DFT results

formula & symmetry & system & theory & result \\
\hline
Cs$_{3}$KTe$_{2}$ & Cmcm & - & hybrid DFT (HSE06) & theoretical smallest direct band-gap energy E$_{g}$,dir 2.41 eV \\
diantimony triselenide & P$\bar{3}$m1 & - & hybrid DFT (HSE06) & magnetization M 0.0 μ_B/atom \\
KTcO$_{3}$ & Pm$\bar{3}$m & - & DFT (r2SCAN) & theoretical band gap 0.0 eV \\
ScCuSn & P6$_{3}$mc & compare: structure & RPBE against the same structure & RPBE energy relative to the lower-energy structure reported for its trial 2 meV/atom \\
LaMg$_{2}$Ni & Cmcm & - & DFT-PBEsol & ξ$_{0}$ (clean limit) 1656 nm; λ$_{ep}$⟨(ħω)²⟩ 85 meV²; clean-limit London penetration depth 73 nm; ω$_{log}$ 10.8 meV \\
BaMo$_{2}$N$_{4}$ & P6$_{3}$22 & - & DFT (r2SCAN) & formation energy per atom -0.7 eV per atom \\
In$_{3}$ICl$_{2}$ & Cmcm & - & r2SCAN+rVV10 & maximum eigenvalue of the hole effective-mass tensor 14.79 m_e; energy separation to the next band at the valence band maximum 0.71 eV; minimum energy separation to the next conduction band for states near the CBM 0.26 eV; smallest energy separation to the next band among states near the valence band maximum 0.43 eV; mean valence-band hole mass parallel to the layers 0.34 m_e \\
RaHgTeS & Cmc2$_{1}$ & gap: own, wavelength: 589, thickness: 500 & r2SCAN with independent particles and r2SCAN's gap, where absorption reaches 1 per μm & absorption onset (α = 1 μm⁻¹) 1.25 eV \\